First-principles data

Crystal	Space group	Method	Result
MgMnTa$_2$Se$_6$	P3, No. 143	r2SCAN+rVV10	crystallographic density D$_x$ 6.98 g cm⁻³; energy above the lowest-energy combination of other phases 50 meV atom⁻¹; E$_{coh}$ 4.81 eV per atom; total DOS at the Fermi energy 0.27 per eV per atom
Ba$_2$RuO$_6$	C2/m, No. 12	r²SCAN	crystallographic density D$_x$ 5.78 g cm⁻³; energy above the lowest-energy combination of other phases 17 meV atom⁻¹; E$_{coh}$ 4.96 eV per atom; total DOS at the Fermi energy 0.40 per eV per atom
CrP$_2$O$_7$	P2$_1$/c, No. 14	r2SCAN+U	crystallographic density D$_x$ 3.08 g cm⁻³; energy above the lowest-energy combination of other phases 23 meV atom⁻¹
In2SiSe5	Pnnm	r2SCAN+rVV10	crystallographic density D$_x$ 4.73 g cm⁻³; energy above the lowest-energy combination of other phases 22 meV atom⁻¹; E$_{coh}$ 3.54 eV per atom